Computed values

formula & space group & case & method & remark & result \\
\hline
U3ReO12 & Im-3m & - & HSE06 & doubtful & DOS near E$_{F}$ (about ±0.4 eV) 0.214 states/eV per atom; spin polarization near E$_{F}$ 84.59 % \\
Ti$_{2}$Ga$_{3}$ & P4/m & (100) surface plane, film thickness 9.3 Å & HSE06 & - & work function Φ 4.05 eV \\
C15 CaRh$_{2}$ & - & - & PBEsol & - & DOS near E$_{F}$ (about ±0.4 eV) 1.111 states/eV per atom \\
Au$_{2}$Zn$_{3}$ & Fdd2 & (100) surface plane, film thickness 4.6 Å & HSE06 & doubtful & work function Φ 4.48 eV \\
MgCo3Al2 & P4/mmm & (110) surface, 6.1 Å film & r2SCAN & - & total magnetic moment per atom 0.56 μB/atom \\
Mg3BN3 & P63/mmc & Cr substituting for Mg (4-fold site), 1 in 18 & r2SCAN & doubtful & maximum local spin moment 3.057 μ_B \\
Pt3Au & Pmmm & neutral Pt vacancy (next to 4 Au and 8 Pt), 32-atom cell, Pt-rich & SevenNet-l3i5 (machine-learned potential) & - & formation energy E$_{f}$ 0.60 eV \\
ordered Ga$_{0.4}$Al$_{0.6}$ & R$\bar{3}$m & - & r2SCAN & - & DOS near E$_{F}$ (about ±0.4 eV) 0.338 states/eV per atom \\
Ag$_{9}$Zn$_{2}$Ga & P4/mmm & - & LDA & - & DOS near E$_{F}$ (about ±0.4 eV) 0.299 states/eV per atom \\
SrRuIr2Ga4 & R-3m & Au substituting for Ru, 1 in 4 & r2SCAN & - & substitution energy 0.98 eV \\
rhombohedral LaCuO$_{3}$ & - & neutral Cu monovacancy, vs. pure elements, 40 atoms/cell & r2SCAN & doubtful: two programs disagree under PBEsol & formation energy E$_{f}$ 3.15 eV \\
IrCu8 & I4/mmm & neutral Ir-on-Cu antisite (next to 11 Cu and 1 Ir), 27-atom cell, Ir-rich & PBEsol & - & formation energy E$_{f}$ 0.68 eV \\
La$_{2}$PbSnO$_{6}$ & R3 & substitutional Cl impurity at the O site (3-fold site), substitution level 1/24 & r2SCAN & - & a 6.108 Å; length of lattice vector c 15.74 Å; mean distance between the dopant and the closest atom 2.652 Å; lattice volume change on a per-atom basis 3.917 % \\
manganese pyroarsenate & C2/m & (110) surface plane, film thickness 5.2 Å & r2SCAN+rVV10 & not the ground state & total magnetic moment per atom 0.91 μB/atom \\
BaPd$_{2}$GaSb & P4/nmm & (100) surface plane, film thickness 9.3 Å & PBEsol & - & work function Φ 3.59 eV \\
KTlTe2 & I4/mcm & Sb substituting for Te, 1 in 16 & optB86b-vdW & doubtful: it includes the strain energy of another functional's geometry & substitution energy 1.34 eV \\
ordered NiSe$_{0.5}$S$_{1.5}$ & P$\bar{3}$m1 & isolated sheet, 1-layer & HISS & - & calculated lowest direct bandgap 1.684 eV \\
Ni$_{6}$BSi$_{2}$ & P31m & neutral Si monovacancy, 27 atoms per supercell & LDA & - & DOS near E$_{F}$ (about ±0.4 eV) 0.673 states/eV per atom \\
Ti$_{2}$TaSb & P4$_{2}$/mmc & neutral Ta-on-Sb antisite defect, 32 atoms per supercell & rev-vdW-DF2 & - & DOS near E$_{F}$ (about ±0.4 eV) 1.221 states/eV per atom \\
Ba2TaAs3 & Cmcm & - & PBEsol & - & bulk modulus B$_{0}$ 51 GPa \\
ordered Cd$_{0.5}$Hg$_{0.5}$Se & Cm & (010) surface plane, film thickness 8.7 Å & HSE06 & - & ionization potential 6.02 eV \\
Ti$_{3}$InN & Cmmm & substitutional B impurity at the N site, substitution level 1/6 & PET-OMat-S (machine-learned potential) & - & substitution energy 2.99 eV \\
Sc$_{4}$SnBiN$_{2}$ & P$\bar{6}$m2 & (11$\bar{2}$0) surface plane, film thickness 8.3 Å & r2SCAN+D3(BJ) & - & calculated VBM–CBM gap 0.00 eV \\
Zr$_{4}$PtAg & P4/mmm & (101) surface plane, film thickness 9.5 Å & MS-PBEl & - & DOS near E$_{F}$ (about ±0.2 eV) 0.819 states/eV per atom \\
FeRh$_{4}$Si$_{2}$ & R$\bar{3}$m & - & PET-OMat-S (machine-learned potential) & - & lowest ω$_{opt}$(Γ) (< 0 if imaginary) 135.7 cm⁻¹ \\
MgPb$_{2}$S$_{2}$Se & P3m1 & (11$\bar{2}$0) surface plane, film thickness 8.1 Å & r2SCAN & - & calculated lowest direct bandgap 2.219 eV \\
TiZn & P4/mmm & (101) surface, 13.5 Å film & HSE06 & - & DOS near E$_{F}$ (about ±0.2 eV) 0.786 states/eV per atom \\
Fe4Si5Ge3 & C2 & - & PBEsol & - & atomic volume 15.1 Å3/atom \\
NiAlP & F$\bar{4}$3m & (110) surface plane, film thickness 7.7 Å & PBEsol+DMFT & - & long-time d-shell moment in the paramagnet (maximum over sites) 0.032 μ_B; largest instantaneous d-shell moment m$_{inst}$ 0.954 μ_B; mass enhancement factor 1.090 \\
Ba2Au4Ga3Sn & P-4m2 & neutral Ba vacancy, 30-atom cell & SOGGA11 & - & DOS near E$_{F}$ (about ±0.4 eV) 0.458 states/eV per atom \\
ordered AgAl$_{0.5}$Ga$_{0.5}$Te$_{2}$ & P2$_{1}$ & - & HSE06 & - & atomic volume 30.5 Å3/atom \\
La$_{2}$PtPd$_{2}$ & Immm & (001) surface plane, film thickness 12.1 Å & HSEsol & - & calculated VBM–CBM gap 0.00 eV \\